We ran r²SCAN ΔSCF on r²SCAN+rVV10 geometries on a surface O atom (bonded to 3 Al; 2.3 Å below the surface's top heavy atom) of amorphous Al2O3 surface at a coverage of 7.2 F atoms per nm² (remark: its lab check passed, but had no case like this; one small patch, and a learned potential made the glass; the surface is metastable, as it has a lower form) and found that its core-level O 1s binding energy (from the vacuum level, calibrated to one measured line) is 538.76 eV, its core-level O 1s binding-energy shift (relative to the substrate's own line) is 1.04 eV, its initial-state part of the O 1s shift (relative to the substrate's own line) is 0.66 eV and its final-state (screening) part of the O 1s shift (relative to the substrate's own line) is 0.38 eV.
When an O atom (in C6H20HfN3O3Sn; bonded to Sn and Hf; accepting an H bond from O) of the adsorbed product of the step Hf-O-H* + Sn(NMe2)4 → Hf-O-Sn(NMe2)3* + HNMe2 (earlier: HfCl4 binds at O-H and loses Cl as HCl, then H2O replaces the grafted group's Cl with OH, releasing HCl (three times)) on α-cristobalite SiO2 (101) with silanol number α_OH = 4.9 nm⁻² (single silanols) (coverage 0.61 per nm²) is calculated with HSE06 ΔSCF on r²SCAN+rVV10 geometries (remark: its lab check passed, but had no case like this; the product may have lower forms), the core-level O 1s binding energy (from the vacuum level of the adsorbate-free surface, calibrated to one measured line) is 535.81 eV and the core-level O 1s binding-energy shift (relative to the substrate's own line) is -2.14 eV.